Calculated properties

monoclinic Li3TaO4 (lithium orthotantalate) (P2/c, #13) was studied in HSE06, where its ΔH_f equals -2.58 eV/atom.